Simulation summary

the gas-phase ligand exchange GeH2(CH2CH3)2 + Zn(C2H5)2 → GeH(CH2CH3)3 + ZnH(C2H5) | PW6B95-D3(BJ)//ωB97X-D3(BJ) (remark: not checked against measurements) | ΔH_rxn at 298 K -12.1 kJ mol⁻¹
θ-Al2O3 (space group C2/m), Si on Al's site next to interstitial H, charge +1, spin 1/2, on the Al site with 4 O at a mean 1.77 Å, about C1 symmetry, nucleus: O with 1 Si at 1.70 Å and 3 Al at 2.01 to 2.13 Å, 2.15 Å from the atom with the most spin | PBEsol on HSE06 geometries (remark: this charge is never the stable one) | isotropic part of the ¹⁷O hyperfine tensor -37.9 MHz | A_dip(¹⁷O) (A∥ = A_iso + 2A_dip) -8.04 MHz | nuclear quadrupole coupling constant of ¹⁷O -3.32 MHz | N↑ − N↓ in the atom's Voronoi cell 0.049 electrons
a-In-Sn-O (In:Sn = 5:1) containing an H_i defect | HISS (remark: a learned potential made the glass; not checked against measurements; some of its traps are shallow in r2SCAN, and may ionise in a larger cell) | standard deviation across sites of the energy of a hydroxyl next to two trapped electrons relative to the hydride in charge state -1 0.51 eV
amorphous InGaZnO_x (In/Ga/Zn molar ratio 2/1/3), O atom (bonded to 2 Ga and 1 Zn; to 1 In, 2 Ga and 1 Zn without the defect; 3.49 Å from the defect) at an O vacancy (charge +2; the missing O was bonded to 3 In and 1 Ga; nearest metals In at 2.2 Å, In at 2.3 Å, In at 2.5 Å, Ga at 2.6 Å and Ga at 3.1 Å) | DFT (r2SCAN) (remark: not checked against measurements; a learned potential made the glass; without the cell's charged background, about 0.2 eV higher per unit of positive charge; with the core hole its sign may differ) | O 1s binding energy shift in the initial-state approximation, relative to the O mean in the pristine film 0.73 eV | O 1s binding energy shift without final-state effects, relative to the same atom in the absence of the defect -0.23 eV
Ge on Ga's site with added H near the interface of Si3N4 on the polar faces of GaN, 3.2 Å into the GaN from interface 1, the Ga face, (0001), of GaN against Si3N4 | HISS (remark: one site in one model; shallow levels aren't counted; the passivant doesn't stay bonded at the defect; its depth differs with its charge) | lowest-energy charge state with the Fermi level at the GaN valence band edge 2 e | stable charge q at the GaN conduction-band edge Fermi level position 0.00 e
cubic ordered Ga0.25Al0.75P (space group P-43m, No. 215), Cd at the Al position, an ordered alloy | DFT (r2SCAN) | unpaired-electron count n_unp at a net charge of 0 1 | unpaired-electron count n_unp at a net charge of -1 0.0 | on-site magnetic moment of Cd in the 0 charge state, integrated over the PAW sphere 0.05 Bohr magnetons
V_O containing one H in amorphous In_4Ga_1Sn_1O_x, mean over sites | HISS (remark: a learned potential made the glass; not checked against measurements; leaves out levels buried in the valence band, so may be too shallow; some of its traps are shallow in r2SCAN, and may ionise in a larger cell) | filled KS defect level vs. CBM, q = -1 -1.20 eV
amorphous Ga-Zn oxide (Ga:Zn = 2:1), Zn atom (neighbours O at 1.89, 1.91 and 1.92 Å; nearest metal Zn at 3.05 Å; 2.2 Å from the defect) at an O vacancy (charge +2; the missing O was bonded to 2 Ga and 1 Zn; nearest metals Zn at 2.2 Å, Ga at 2.7 Å, Ga at 3.3 Å, Ga at 3.5 Å and Zn at 3.5 Å) | LAK on r²SCAN geometries (remark: such values missed their lab check; a learned potential made the glass) | ⁶⁷Zn C_Q 48.4 MHz | quadrupolar asymmetry parameter ηQ 0.14
Cd-substituted AlAs (F-43m, Al-site dopant fraction 6.25%, dopant concentration 1.4×10²¹ cm⁻³), periodic array of neutral dopants, at the undoped r2SCAN lattice, no spin-orbit coupling | DFT (r2SCAN) (remark: not checked against measurements) | hole Fermi energy measured down from the top of the valence band 0.182 eV | Fermi level position below the conduction band minimum 1.895 eV
bare Ru(0001), band of the Si-F stretch of F bonded to Ru and Si (mixed with the Si-F stretch of F bonded to Si; one mode per cell) at the reacting site before the step F* + SiF3* → SiF4 (earlier: SiF4 dissociates at its bond to F), 1.0 nm² cell | DFT (PBEsol) | d_avg of the bonds involved in the stretching mode 1.664 Å
wurtzite AlN (space group P63mc), Be on Al's site next to Sc on Al's site, charge +1, C1 symmetry, atom: the defect's Be, with 3 N as neighbours | PBEsol at r²SCAN's lattice | largest wavenumber from the one-atom partial Hessian (rest of the 72-site supercell frozen, one k-point) 589 1/cm
fluorinated monoclinic HfO2(001) surface with 7.6 bridging F atoms per nm², intact adsorbed Cl2, coverage 0.95 per nm² | r²SCAN on r²SCAN+rVV10 geometries (remark: one of several forms of this termination; the surface is metastable, as it has a lower form) | adsorbate-induced VL shift vs. the surface before adsorption -0.18 eV
dissociation of adsorbed SiHCH3 into adsorbed CH3 and SiH on the Si-terminated Mo5Si3(110) surface | r²SCAN+rVV10//rev-vdW-DF2 (remark: not checked against measurements) | reaction energy E_rxn, non-interacting separate adsorbates 0.27 eV
subsurface interstitial F under the Si-terminated hexagonal MoSi2(10-11) surface, the most weakly bound atom of an adsorbed layer of 5.6 F atoms/nm² (4 per cell), with the others left on the surface, most stable site up to 2.15 Å deep | r²SCAN+rVV10 on rescaled rev-vdW-DF2 geometries (remark: the same calculation in rev-vdW-DF2 missed its lab check on pure metals; metastable, as a structure with a displaced host atom lies lower) | energy relative to the adsorbed state F* 4.89 eV
reaction ZrBr4* + AlH3* → AlH3Br* + ZrBr3* on Al-terminated D023-ZrAl3(110) | RPBE//rev-vdW-DF2 (remark: the barrier may be too low, as DFT didn't follow the whole path; a much lower path may exist) | barrier height from the separately adsorbed reactants 1.48 eV
Pd (space group Fm-3m), P trapped at a vacancy, vacancies in equilibrium, under 1 bar of P2, if no compound forms | PBEsol on rescaled r²SCAN geometries (remark: not checked against measurements; run without spin, though r2SCAN would give the crystal moments; beyond the dilute limit, so only a formal value) | log10 of the equilibrium concentration of dissolved P in atoms per host atom at 100 °C 27.6 | log10 of the equilibrium concentration of dissolved P in atoms per host atom at 400 °C 13.9 | log10 of the equilibrium concentration of dissolved P in atoms per host atom at 800 °C 7.6
gas-phase ligand exchange Sc(Me-amd)Cp2 + AlH3 → ScH(Me-amd)Cp + AlH2Cp, Me-amd: N,N'-dimethylacetamidinate | ωB97X-D3(BJ) | 298 K reaction entropy at 1 bar 34.0 J/(mol K) | ΣZPE(products) − ΣZPE(reactants) 0.2 kJ mol⁻¹
amorphous InGaZnO_x (In/Ga/Zn molar ratio 1/1/4), O atom (bonded to 1 In and 3 Zn; 3.44 Å from the defect) at an O vacancy with one H 2.9 Å away (charge -1; as H on metal; the missing O was bonded to 4 Zn; the metals nearest to the vacant site are Zn at 1.1 Å, Zn at 1.6 Å, Zn at 2.2 Å, Zn at 3.2 Å and Zn at 3.3 Å) | LAK on r²SCAN geometries (remark: such values missed their lab check; a learned potential made the glass; metals trap two of the electrons, and in HSE06 such forms are almost never as stable as charge +1; includes a lasting rearrangement of the glass) | NQCC C_Q for ¹⁷O 2.54 MHz
zinc-blende ZnS (space group F-43m), Sn on S's site | hybrid DFT (HSE06) | shortest Sn–S bond length, q = +4 2.59 Å | Sn dopant offset from the lattice site at q = +4 1.60 Å | shortest Sn–S bond length, q = +3 2.68 Å | Sn dopant offset from the lattice site at q = +3 1.19 Å | shortest Sn–Zn bond length, q = +1 2.68 Å | Sn dopant offset from the lattice site at q = +1 0.01 Å
SiHCl3* → SiHCl2* + Cl* on Si-terminated CoSi2(111) with 16.1 Si/nm² preadsorbed, 1.12 nm² cell | rev-vdW-DF2 (remark: not checked against measurements) | reaction energy E_rxn, non-interacting separate adsorbates -0.84 eV
dissociation of adsorbed HCOOH to adsorbed COOH and H on Ir(211) with 1.6 preadsorbed acetylacetonate ligands per nm², 1.82 nm² cell, acac: acetylacetonate | harmonic transition-state theory on RPBE//rev-vdW-DF2 (remark: the layer rearranges into a lower form than its reference; the layer has a lower arrangement that the search missed; counts from the reactant's rearranged layer; the top may be too high, as its layer is in a higher form than the reactant's; the search may have missed a lower arrangement of the layer) | log10 of the forward rate constant in s⁻¹ at 200 °C 10.0 | log10 of the forward rate constant in s⁻¹ at 300 °C 10.4 | log10 of the forward rate constant in s⁻¹ at 400 °C 10.7
cubic AlAs (aluminum arsenide) (space group F-43m, No. 216), Si_As at the As core of the 30° Shockley partial dislocation, Burgers vector 1/6⟨112⟩, line along ⟨110⟩, glide plane (111), core structure: glide set, with its core atoms paired along the line, one defect per 16.1 Å of line | DFT (r2SCAN) (remark: not checked against measurements) | 0/-1 charge-state transition energy in the bulk crystal, away from the dislocation, referenced to the bulk valence band edge 0.19 eV
rutile germanium oxide (space group P42/mnm, No. 136), Cu at the Ge position, net spin 2 μB at charge -1 and 1 μB at charge -2 | r²SCAN + one-dimensional multiphonon theory with HSE06 coupling (remark: other routes probably dominate; such values missed their lab check badly, and real capture can be far faster) | direct non-radiative multiphonon capture cross-section for holes at 300 K, defect initially in charge state -2 9.3e-24 cm²
gaseous PtCl3, name: platinum trichloride | binary-encounter-Bethe (BEB) theory on G0W0 levels//ωB97X-D3(BJ) (remark: not checked against measurements) | maximum total ionisation cross section by electron impact 16.2 Å² | electron energy at the peak of the ionisation cross section 72 eV
initially bare Cu(110), then modified (added N: 5.6 per nm²), recoil ejection of N from the surface, kick along the outward normal to the N atom, which has 4 N-Cu bonds to the surface and is outermost, 0.72 nm² cell at 0 K | r²SCAN molecular dynamics (remark: not checked against measurements) | estimated outward kinetic energy Ek retained by the nitrogen atom after ejection by a recoil of 5.747 eV 0.03 eV | estimated outward kinetic energy Ek retained by the nitrogen atom after ejection by a recoil of 7.591 eV 2.15 eV
single-layer SnS-type Sn2SeTe with upper Sn/Se and lower Sn/Te atoms, relaxed from a polar start | DFT (PBEsol) (remark: not checked against measurements) | mean effective charge of a metal cation over its polar off-centre shift 5.7 e
hydroxylated w-ZnO(0001) with a bridging OH coverage of 5.6 nm⁻², surface O atom (bonded to 2 H and Zn; donating an H bond to Cl, donating 2 H bonds to O; 0.6 Å above the adsorbate-free surface's top heavy atom) beside reacted Cl2 (split into Cl (on Zn) and Cl (on O and Zn)), coverage 0.92 per nm² | r²SCAN ΔSCF on r²SCAN+rVV10 geometries (remark: its lab check passed, but had no case like this; the slab has an unscreened polarization field; other products may be lower) | screening component of the substrate-referenced oxygen 1s binding-energy shift 1.73 eV
single Cr adatom on uncoated MgO(100) | rev-vdW-DF2 (remark: the same calculation in r2SCAN+rVV10 missed its lab check on barriers) | Ed (hopping, easiest direction) 0.203 eV
the aqueous cleavage of the Si-O bond of Si(OSiH3)3-OSiH3 (a cluster model of SiO2) by OH⁻ with N(CH3)4⁺, 3 further explicit waters, etchant at 1 mol/L, its parts already together, associative path | PBE0-D3(BJ)/SMD//B3LYP-D4 (remark: this method missed its lab check; the change with temperature is unreliable) | log10 of the per-bond transition state theory rate in s⁻¹ at 80 °C with 1 M preformed etchant complex 2.6
amorphous InGaZnO_x (In/Ga/Zn molar ratio 3/1/1), Ga atom (bonded to 5 O; to 4 O without the defect; 3.60 Å from the defect) at an O vacancy with one H 2.8 Å away (charge -1; as H on metal; the missing O was bonded to 3 In; the metals nearest to the vacant site are In at 1.6 Å, In at 1.8 Å, In at 2.3 Å, In at 3.2 Å and Ga at 3.6 Å) | HSE06 on r²SCAN geometries (remark: such values missed their lab check; a learned potential made the glass; it may ionize in a larger cell; metals trap two of the electrons, and in HSE06 such forms are almost never as stable as charge +1) | C_Q (e²qQ/h) of ⁷¹Ga -8.3 MHz
product complex of the gas-phase ligand exchange MoO2(acac)2 + AlCl3 → MoO2(acac)Cl + Al(acac)Cl2, singlet; acac: acetylacetonate | r²SCAN-D4//ωB97X-D3(BJ) (remark: not checked against measurements) | H_rel (298 K, separated reactants as zero) -197.9 kJ mol⁻¹
4H-silicon carbide, complex formed by a Si vacancy and P at the Si position, on the hexagonal site of Si and the quasi-cubic site of Si, net spin 3 μB at charge 0 and 2 μB at charge -1, in a metastable form at charge -1 | DD-r²SCAN + one-dimensional multiphonon theory with HSE06 coupling (remark: the spin is unsure; from an extrapolated curve; other routes probably dominate; such values missed their lab check badly, and real capture can be far faster) | electron trapping cross-section at 300 K, direct multiphonon mechanism, trap charge 0 before capture 6.8e-23 cm²